We ran CCSD(T)//ωB97X-D3(BJ) on the gas-phase reaction Ti(CH3)Cl3 + HCl → TiCl4 + CH4 (remark: the same calculation in ωB97M-V missed its lab check on transition metals' reaction enthalpies) and found that its ΔHr(T = 298 K) is -156.3 kJ mol⁻¹.
When a N-site vacancy defect within a 180° ferroelectric domain wall lying in the (21-30) plane of wurtzite AlN (IDB* wall with one kink per 2.5 unit cells, moving by kink propagation, q = +1, wall area per defect 82 Å²) is calculated with PBEsol on r2SCAN+rVV10 geometries (remark: not checked against measurements; uncorrected for its images' field, which can attract the wall), the binding energy of the defect to the domain wall, positive for attraction is 0.206 eV and the unsigned energy difference of the defect between the two domains is 0.000 eV.
We ran scalar-relativistic CCSD(T) on the Na + Ru system (two neutral atoms in free space) (lowest-energy state found, with respect to the isolated atoms) (remark: not checked against measurements) and found that its pair interaction energy at an interatomic distance of 0.6 Å is 524.9 eV, its pair interaction energy at an interatomic distance of 0.7 Å is 311.5 eV, its pair interaction energy at an interatomic distance of 0.8 Å is 195.7 eV, its pair interaction energy at an interatomic distance of 0.9 Å is 127.5 eV, its pair interaction energy at an interatomic distance of 1 Å is 82.63 eV and its pair interaction energy at an interatomic distance of 1.1 Å is 53.52 eV.
When the Br + Hg system (two neutral atoms in free space) (lowest-energy state found, with respect to the isolated atoms) is calculated with scalar-relativistic ωB97M-V (remark: not checked against measurements), the pair interaction energy at an interatomic distance of 0.35 Å is 9578.8 eV, the pair interaction energy at an interatomic distance of 0.4 Å is 6612.9 eV, the pair interaction energy at an interatomic distance of 0.45 Å is 4666.3 eV, the pair interaction energy at an interatomic distance of 0.5 Å is 3320.7 eV, the pair interaction energy at an interatomic distance of 0.6 Å is 1772.0 eV and the pair interaction energy at an interatomic distance of 0.7 Å is 1025.9 eV.
When the reaction Ru(C2H4)Cp(CO)2* → RuCp(CO)2* + C2H4* on Ru(10-11) is calculated with RPBE//rev-vdW-DF2 (remark: a ligand is bound by another atom than usual; DFT didn't follow the whole path), the energy barrier for the surface reaction from the adsorbed initial state is 0.84 eV.
When an isolated pair of neutral K and Os atoms (lowest electronic state found, head-on collision, by centre-of-mass energy) is calculated with scalar-relativistic r2SCAN (remark: not checked against measurements; lacks spin-orbit coupling, which matters here), the distance of closest approach r0 at E = 1 eV is 2.019 angstrom, the distance of closest approach r0 at E = 3 eV is 1.822 angstrom, the distance of closest approach r0 at E = 10 eV is 1.576 angstrom, the distance of closest approach r0 at E = 30 eV is 1.345 angstrom and the distance of closest approach r0 at E = 100 eV is 1.073 angstrom.
When the fcc Ir(111) / 4 atomic planes of fcc Al(111) / fcc Ir(111) junction (listed from the bottom up, strained by up to 2.5%, close-packed rows parallel, the two leads twinned) is calculated with r²SCAN (remark: an idealized interface; a layer is distorted or partly rebuilt), the interface distance d_int between Al and the bottom Ir is 2.01 angstrom and the minimum Ir-Al distance between the bottom Ir layer and the Al layer is 2.56 angstrom.
When the Al adatom on Al-terminated L12 Al3Sc(110) (ideal surface with the energetically preferred termination) is calculated with RPBE + transition-state theory with r2SCAN vibrations (remark: the same calculation in r2SCAN missed its lab check on pure metals' adatoms), the log₁₀(D∥ / cm² s⁻¹) of the defect at 300 °C, parallel to [001] is -8.9, the log10 of the surface diffusion coefficient for mass transport times layer thickness, δD_s in cm³/s, at 100 °C along [001] for the stoichiometric crystal is -23.2, the log10 of the surface diffusion coefficient for mass transport times layer thickness, δD_s in cm³/s, at 300 °C along [001] for the stoichiometric crystal is -18.2 and the log10 of the surface diffusion coefficient for mass transport times layer thickness, δD_s in cm³/s, at 400 °C along [001] for the stoichiometric crystal is -16.8.
When clean Co(0001) is calculated with r2SCAN on r2SCAN+rVV10 geometries, the electron work function is 5.0 eV.
We ran ωB97M-V/SMD//B3LYP-D4 with 12 explicit outer waters plus a DLPNO-CCSD(T) correction found without them on the aqueous equilibrium [MoO3Cl]⁻ + Cl⁻ + H2O + H⁺ ⇌ [MoO2Cl2(OH)(H2O)]⁻ (remark: not checked against measurements, and ωB97M-V/SMD's mean absolute error on binding constants is 1.8 log units) and found that its base-10 logarithm of the equilibrium constant at 25 °C is -1.9.
We ran rev-vdW-DF2 on the reaction Cu(cyclo[CH2CH2CHCHCH2CHCHCH])(hfac)* → Cu(hfac)* + cyclo[CH2CH2CHCHCH2CHCHCH]* on Cu(111) (hfac: hexafluoroacetylacetonate) (remark: this method missed its lab check; no saddle, as the path falls straight to the products; the top lies below the separated reactants or products) and found that its barrier along the proposed path, relative to the adsorbed reactant is 0.03 eV.
We ran RPBE//rev-vdW-DF2 on the reaction 1/2 [RhCl(PF3)2]2(g) + 3/2 SiH2Cl2(g) → RhSi(s) + 2 PF3(g) + 1/2 SiCl2(g) + 3 HCl(g) (remark: this method missed its lab check, putting depositions too far uphill) and found that its ΔE_elec of reaction is 1.42 eV, its reaction Gibbs energy at 200 °C with all gaseous species at partial pressures of 1 bar is -1.21 eV, its reaction Gibbs energy at 300 °C with all gaseous species at partial pressures of 1 bar is -1.70 eV and its reaction Gibbs energy at 400 °C with all gaseous species at partial pressures of 1 bar is -2.20 eV.